We ran r2SCAN on ScHfRuRh (space group P4mm) and found that its rigidity modulus is 78.8 GPa, its elastic modulus is 205 GPa, its Poisson's coefficient ν is 0.30, its mass density is 10.6 g/cm3, its B is 173 GPa and its universal anisotropy index (5G_V/GR + KV/KR − 6) is 0.14.